Computed values

| crystal | symmetry | functional | shear modulus G [GPa] | Young's modulus E [GPa] | Poisson's ratio | crystal density [g/cm^3] | bulk modulus of elasticity [GPa] | universal elastic anisotropy (A_U) | experiment |
|---|---|---|---|---|---|---|---|---|---|
| Pd8CuSi2 | C2/m | r2SCAN | 39.6 | 110 | 0.39 | 10.2 | 160 | 1.5 | - |
| FeRh6Ga | C2/m, #12 | r2SCAN | 106 | 279 | 0.31 | 11.3 | 242 | 0.65 | - |
| La2Pt6SiB | I4mm | r2SCAN | 56.1 | 151 | 0.34 | 13.8 | 162 | 0.03 | - |
| MnRhGe | P-62m | r2SCAN | 66.2 | 175 | 0.32 | 8.63 | 159 | 0.19 | - |
| ZnBr2 | I41/acd | r2SCAN+rVV10 | 8.6 | 21.3 | 0.24 | 4.36 | 13.2 | 1.6 | density 4201 kg/m³ (298 K) |
| Sc2MnNi9 | P4/mmm, #123 | r2SCAN | 85.2 | 218 | 0.28 | 7.76 | 167 | 0.59 | - |
| Y3RhPt2Ga2Sn | Amm2, #38 | r2SCAN | 41.3 | 111 | 0.34 | 9.37 | 116 | 0.61 | - |
| TiAl3-type TaNi3 | - | r2SCAN | 104 | 274 | 0.31 | 12.3 | 244 | 0.59 | - |
| CaTi3Bi4 | Fmmm, #69 | r2SCAN | 39.6 | 97.7 | 0.23 | 8.68 | 61.0 | 0.13 | - |
| MnRh4Al3 | Pmmm, #47 | r2SCAN | 112 | 285 | 0.27 | 8.48 | 204 | 0.04 | - |
| Te3SeO8 | P-1, #2 | r2SCAN+rVV10 | 21.1 | 54.6 | 0.29 | 5.60 | 43.0 | 1.3 | - |
| CaRhSbO6 | P-31c | r2SCAN | 43.5 | 115 | 0.33 | 5.10 | 98.1 | 1.5 | - |
| Ca4PtCu3 | Pmm2 | r2SCAN | 23.5 | 60.3 | 0.28 | 4.84 | 45.7 | 0.16 | - |
| TaPt3 | Pmmn, #59 | r2SCAN | 96.7 | 261 | 0.35 | 20.4 | 284 | 0.71 | - |
| Ca2IrPdAl4 | Amm2, #38 | r2SCAN | 40.9 | 100 | 0.23 | 5.04 | 56.7 | 0.74 | - |
| Sc6Ge2SeS3 | C2/m, #12 | r2SCAN | 61.0 | 149 | 0.22 | 4.23 | 89.9 | 0.37 | - |
| ordered Hg0.75Cd0.25S | I-42m, #121 | r2SCAN+rVV10 | 13.7 | 38.4 | 0.40 | 6.87 | 62.1 | 1.6 | - |
| gallium monosulfide | P-6m2, #187 | r2SCAN+rVV10 | 22.8 | 56.5 | 0.24 | 3.92 | 28.3 | 3.8 | GaS (P63/mmc): density 3.86 g/cm³ (298 K), bulk modulus 37 GPa |
| La2Pd2Ag | P4/mbm, #127 | r2SCAN | 20.7 | 56.7 | 0.37 | 8.21 | 72.4 | 0.44 | - |
| Ba3Pd2 | R-3, #148 | r2SCAN | 10.4 | 26.7 | 0.29 | 5.81 | 20.3 | 0.22 | - |
| Pd5SnGe | P4/mmm | r2SCAN | 61.5 | 164 | 0.33 | 10.7 | 164 | 0.32 | - |
| Ta3W2Fe | P4/mmm, #123 | r2SCAN | 87.6 | 234 | 0.34 | 16.6 | 237 | 0.17 | - |
| Ba2SiSe5 | Cm, #8 | r2SCAN+rVV10 | 10.9 | 29.4 | 0.35 | 4.78 | 31.5 | 2.6 | - |
| Y2Bi4S9 | P-3c1, #165 | r2SCAN+rVV10 | 20.8 | 56.6 | 0.36 | 5.45 | 68.7 | 0.32 | - |
| MgPt7 | Fm-3m, #225 | r2SCAN | 73.0 | 199 | 0.36 | 19 | 241 | 0.23 | - |
| Ta2Nb2In | C2/m | r2SCAN | 60.3 | 161 | 0.34 | 11.7 | 163 | 0.85 | - |
| Zr4VZn3 | P4/mmm, #123 | r2SCAN | 48.9 | 128 | 0.31 | 6.80 | 112 | 1.2 | - |
| Hf2Zn3In3 | Pmmm, #47 | r2SCAN | 61.6 | 154 | 0.25 | 9.96 | 102 | 0.02 | - |
| Ca3Zn8In3 | Immm, #71 | r2SCAN | 30.5 | 77.8 | 0.27 | 5.78 | 57.5 | 1.0 | - |
| SrMgCuGa2 | Imm2, #44 | r2SCAN | 32.4 | 81.5 | 0.26 | 5.00 | 56.3 | 0.27 | - |
| ordered Sr0.25Ca0.75S | P4/mmm, #123 | r2SCAN | 40.4 | 98.5 | 0.22 | 2.87 | 58.4 | 0.29 | - |
| silicon(IV) fluoride | I-43m, #217 | r2SCAN+rVV10 | 5.6 | 14.5 | 0.30 | 2.40 | 12.1 | 6.2 | density 2.12 g/cm³ (cubic) |